First-principles data

Task: estimate the r2SCAN meta-GGA result for calcium metaborate-I.
Answer: wavenumber of the most intense infrared band 1421 cm-1, infrared intensity IIR of the strongest IR-active phonon 2358 km/mol, total IR intensity 5941 km/mol and highest polar longitudinal optical phonon frequency 1603 cm-1

Q: What does r2SCAN+rVV10 and r2SCAN give for tetragonal AgIn₅Se₈ (P4̄2m)?
A: The wavenumber of the most intense infrared band is 170 cm-1, the infrared intensity IIR of the strongest IR-active phonon is 396 km/mol, the total IR intensity is 2296 km/mol and the highest polar longitudinal optical phonon frequency is 237 cm-1.

Task: estimate the r2SCAN meta-GGA result for cubic Na₁₀Be₄Si₄O₁₇ (P4̄3m).
Answer: wavenumber of the most intense infrared band 926 cm-1, infrared intensity IIR of the strongest IR-active phonon 6134 km/mol, total IR intensity 16729 km/mol and highest polar longitudinal optical phonon frequency 1060 cm-1

Q: What does r2SCAN+rVV10 and r2SCAN give for rock-salt calcium monotelluride?
A: The wavenumber of the most intense infrared band is 163 cm-1, the infrared intensity IIR of the strongest IR-active phonon is 533 km/mol, the total IR intensity is 533 km/mol and the highest polar longitudinal optical phonon frequency is 224 cm-1.

Task: estimate the r2SCAN+rVV10 and r2SCAN result for Sr4OI6 (P63mc).
Answer: wavenumber of the most intense infrared band 332 cm-1, infrared intensity IIR of the strongest IR-active phonon 1040 km/mol, total IR intensity 2402 km/mol and highest polar longitudinal optical phonon frequency 369 cm-1

Q: What does PBEsol+U give for monoclinic La₂MgRhO₆ (P2₁/c)?
A: The wavenumber of the most intense infrared band is 563 cm-1, the infrared intensity IIR of the strongest IR-active phonon is 1121 km/mol, the total IR intensity is 8860 km/mol and the highest polar longitudinal optical phonon frequency is 656 cm-1.

Task: estimate the r2SCAN+U and HSE06 result for monoclinic Cr(SO₄)F (C2/c).
Answer: wavenumber of the most intense infrared band 1101 cm-1, infrared intensity IIR of the strongest IR-active phonon 1825 km/mol, total IR intensity 6284 km/mol and highest polar longitudinal optical phonon frequency 1270 cm-1

Task: estimate the r2SCAN+U and HSE06 result for elpasolite Cs₂KFeF₆.
Answer: wavenumber of the most intense infrared band 450 cm-1, infrared intensity IIR of the strongest IR-active phonon 1286 km/mol, total IR intensity 2120 km/mol and highest polar longitudinal optical phonon frequency 514 cm-1

Task: estimate the r2SCAN meta-GGA result for tetragonal LiBa₄CuO₄(CO₃)₂ (I4̄2m).
Answer: wavenumber of the most intense infrared band 1405 cm-1, infrared intensity IIR of the strongest IR-active phonon 2977 km/mol, total IR intensity 11633 km/mol and highest polar longitudinal optical phonon frequency 1485 cm-1

Q: What does r2SCAN+U and HSE06 give for orthorhombic MgV₃O₇ (Pnma)?
A: The wavenumber of the most intense infrared band is 557 cm-1, the infrared intensity IIR of the strongest IR-active phonon is 2031 km/mol, the total IR intensity is 7833 km/mol and the highest polar longitudinal optical phonon frequency is 1081 cm-1.

Q: What does r2SCAN meta-GGA give for KSmHP3O10 (P-1)?
A: The wavenumber of the most intense infrared band is 2796 cm-1, the infrared intensity IIR of the strongest IR-active phonon is 4142 km/mol, the total IR intensity is 14446 km/mol and the highest polar longitudinal optical phonon frequency is 2867 cm-1.

Task: estimate the r2SCAN meta-GGA result for tetragonal Zr₂FePtBi₂ (I4̄2d).
Answer: wavenumber of the most intense infrared band 233 cm-1, infrared intensity IIR of the strongest IR-active phonon 1527 km/mol, total IR intensity 3339 km/mol and highest polar longitudinal optical phonon frequency 268 cm-1